{"formula": "InGa4P5", "sg": "R3m", "case": "external pressure of 1 GPa", "xc": "DFT-PBEsol", "cell length a [Å]": 3.889, "c-axis lattice parameter [Å]": 47.83, "volumetric mass density [g/cc]": 4.362, "mean nearest-neighbor separation [Å]": 2.359, "smallest first-neighbour distance of phosphorus [Å]": 2.334, "first-shell P bond distance (max.) [Å]": 2.525}
{"formula": "In3GaO6", "sg": "R3", "case": "-1% biaxial strain in the (0001) plane", "xc": "DFT-PBEsol", "cell length a [Å]": 5.338, "c-axis lattice parameter [Å]": 14.37, "volumetric mass density [g/cc]": 7.164, "mean nearest-neighbor separation [Å]": 2.041, "smallest first-neighbour distance of indium [Å]": 2.102, "first-shell In bond distance (max.) [Å]": 2.269}
{"formula": "AgCuAl", "sg": "I4mm", "case": "external pressure of 16 GPa", "xc": "DFT-r2SCAN", "cell length a [Å]": 3.019, "c-axis lattice parameter [Å]": 8.535, "volumetric mass density [g/cc]": 8.471, "mean nearest-neighbor separation [Å]": 2.514}
{"formula": "SnSSe", "case": "sheet", "xc": "DFT (LDA)", "cell length a [Å]": 3.687, "mean nearest-neighbor separation [Å]": 2.603, "height difference Δz between the highest and lowest atoms [Å]": 3.044}